| Formula | Functional | Remark | Result |
|---|---|---|---|
| dissociation of adsorbed AlBr2 into AlBr* and Br* on Al-terminated Al3Ti(110) | rev-vdW-DF2 | this method missed its lab check | ETS − EIS, with the adsorbed reactant as initial state 0.33 eV |
| Ir(cyclo[CCHCHCHCH]) adsorbed on Ir(211) | rev-vdW-DF2 | this method missed its lab check | formation energy referenced to solid Ir and gas-phase CH4 and H2 4.28 eV |